DFT results

formula & symmetry & case & theory & remark & result \\
\hline
ZrSi2 & Cmcm & vacancy–H complex (V_{Zr}–H_{i}) & RPBE & not checked against measurements & formation energy relative to the most stable H site in the extreme Zr-rich limit, where a native defect has zero formation energy 3.43 eV; formation energy relative to the most stable H site in the extreme Si-rich limit, where a native defect has zero formation energy 0.00 eV; formation energy relative to the most stable H site, at the midpoint of the chemical potential range 1.21 eV \\
Al3Zr & I4/mmm & off-center H on the Al site, 4d Wyckoff site of Al, ZrAl3 structure type, Pearson symbol tI16 & r2SCAN meta-GGA & not checked against measurements & formation energy relative to the most stable H site in the extreme Al-rich limit, where a native defect has zero formation energy 2.26 eV; formation energy relative to the most stable H site in the extreme Zr-rich limit, where a native defect has zero formation energy 1.23 eV; formation energy relative to the most stable H site, at the midpoint of the chemical potential range 1.69 eV \\